1. ZnGa₂TeSe₃ in No. 1: r²SCAN and r²SCAN+rVV10 refractive index with the optical electric field at polar angle 77° from the z-axis and azimuthal angle −36° from the x-axis 2.702, refractive index with the optical electric field at polar angle 58° from the z-axis and azimuthal angle 62° from the x-axis 2.709, refractive index with the optical electric field at polar angle 35° from the z-axis and azimuthal angle −145° from the x-axis 2.762
2. NaSrP in No. 189: DFT (r2SCAN) no 2.593, index of refraction for c-polarized light 2.582